Calculated properties

Within r²SCAN+rVV10, polar Pca2₁ Hf₀.₅Zr₀.₅O₂ containing Ba on 3.12% of cation sites together with compensating O-site vacancies on 1.56% of O sites ((001) film, εxx = εyy = -2%, single SQS cell (Zr₁₆Hf₁₅BaO₆₃), lowest unconstrained switching pathway found, 32 f.u. switched) (remark: not checked against measurements) is found to have a polarization switching barrier of 29.5 meV per formula unit.
a shorted capacitor of tetragonal (P4mm) KNbO3 (001) between Fe(001) electrodes (17 cation planes thick, ending in KO, bcc Fe strained to fit the film, abrupt single-domain model, planes counted from the interface that the polarization points away from) was studied in r²SCAN+rVV10 (remark: not checked against measurements), where its layer-resolved out-of-plane cation–anion polar shift (cation layer 13) equals 0.05 Å, its layer-resolved out-of-plane cation–anion polar shift (cation layer 14) equals 0.09 Å, its layer-resolved out-of-plane cation–anion polar shift (cation layer 15) equals 0.03 Å, its layer-resolved out-of-plane cation–anion polar shift (cation layer 16) equals 0.09 Å and its layer-resolved out-of-plane cation–anion polar shift (cation layer 17) equals -0.22 Å.